According to r²SCAN, CaLaPdSi3 (Fmmm) has a DOS at EF of 0.19 per eV per atom.
According to r²SCAN, AlAuMg (Pnma) has a DOS at EF of 0.32 per eV per atom.
At the r²SCAN level, AlCu2Ba6 (Immm) shows a DOS at EF of 0.80 per eV per atom.
According to r²SCAN, NiZr3N (Cmcm) has a DOS at EF of 0.47 per eV per atom.
At the r²SCAN level, Zn3NiLa3 (Imm2) shows a DOS at EF of 0.83 per eV per atom.
According to r²SCAN, SrAg2InGe (Imm2) has a DOS at EF of 0.38 per eV per atom.
According to r²SCAN, Zn2Pd9Sb (P4/mmm) has a DOS at EF of 0.83 per eV per atom.
According to r²SCAN, Ir2Ti3Si3 (Cmcm) has a DOS at EF of 0.60 per eV per atom.
At the r²SCAN level, ZnPtYb (Pnma) shows a DOS at EF of 0.65 per eV per atom.
According to r²SCAN, ScZrZnAl (P4mm) has a DOS at EF of 0.30 per eV per atom.
According to r²SCAN, ZnPt9Fe2 (P4/mmm) has a DOS at EF of 0.76 per eV per atom.
At the r²SCAN level, GaPt9Sc2 (P4/mmm) shows a DOS at EF of 0.67 per eV per atom.
At the r²SCAN level, Mg8RhIn5 (I-4) shows a DOS at EF of 0.34 per eV per atom.
According to r²SCAN, LaY2Ni4Al2 (C2/m) has a DOS at EF of 0.67 per eV per atom.
At the r2SCAN+rVV10 level, La2GeTe (R-3m) shows a DOS at EF of 0.085 per eV per atom.
At the r²SCAN level, Al3Ir2NiZrSc2 (Amm2) shows a DOS at EF of 0.68 per eV per atom.
At the r²SCAN level, In2Pd5Mg (I4/mmm) shows a DOS at EF of 0.33 per eV per atom.
According to r²SCAN, Heusler FeRu2Si has a DOS at EF of 0.51 per eV per atom.
According to r²SCAN, Ga3Zn2Cu4 (C2/m) has a DOS at EF of 0.27 per eV per atom.
At the r²SCAN level, AlPt5Fe4 (P4/mmm) shows a DOS at EF of 0.50 per eV per atom.
According to r²SCAN, Al9Sr3Ba2 (R-3m) has a DOS at EF of 0.51 per eV per atom.
According to r²SCAN, Au2Ag4La3 (C2/m) has a DOS at EF of 0.79 per eV per atom.
According to r2SCAN+rVV10, Bi2SnCa2 (P6_3/mmc) has a DOS at EF of 0.19 per eV per atom.
According to r²SCAN, AlRuMo2 (Immm) has a DOS at EF of 0.44 per eV per atom.
According to r2SCAN+rVV10, LaRhBi2 (C2/c) has a DOS at EF of 0.59 per eV per atom.
According to r²SCAN, RhCu2Se4 (P2/m) has a DOS at EF of 0.48 per eV per atom.
According to r²SCAN, GaLa2Ge (P2_1/m) has a DOS at EF of 0.35 per eV per atom.
At the r²SCAN level, GaY4GeN (Cmcm) shows a DOS at EF of 0.12 per eV per atom.
At the r²SCAN level, Zn6Cu6Ca (Immm) shows a DOS at EF of 0.30 per eV per atom.
At the r²SCAN level, In3Pd2Ti2Sc (Amm2) shows a DOS at EF of 0.64 per eV per atom.
At the r²SCAN level, BaRhAs2 (Cmcm) shows a DOS at EF of 0.45 per eV per atom.
According to r²SCAN, Cu4Zr3 (I4/mmm) has a DOS at EF of 0.38 per eV per atom.